(113)-oriented Zr₂Rh₅Ga surface (No. 123) / DFT (r2SCAN) / surface energy 2.26 J/m²
Ba3P14 (P21/c) / r²SCAN+rVV10 / formation energy -0.62 eV per atom
(11-1)-oriented Cs₂SiO₂S surface (No. 12) / r²SCAN+rVV10 / surface energy 0.24 J/m²
double perovskite Ba₂YSbO₆ (No. 225) / G0W0 from r²SCAN (with r²SCAN's spin-orbit coupling added) / computed least direct gap by G0W0 with spin-orbit coupling 6.34 eV / computed excess of the least direct gap over the band gap by G0W0 with spin-orbit coupling 0.00 eV
Li₃Mg₅GeSb₃ (No. 160) / DFT (r2SCAN) / tensile strain at the peak stress 13 % / ideal tensile strength along c 6.57 GPa
Co₅Al₄Ge (No. 123) / r²SCAN+DMFT at 600 K with a fixed double counting / magnetic ions' share of the states at the poorer edge of the gap by DMFT, taken as 0 if there is no gap or a wide band sets it 0.00 %
NaCuMg3V3O12 (C2/c) / r²SCAN+U / shear modulus 44.5 GPa / Young's modulus 117 GPa
Li8PtO6 (R-3) / DFT (r2SCAN) / formation energy -1.80 eV per atom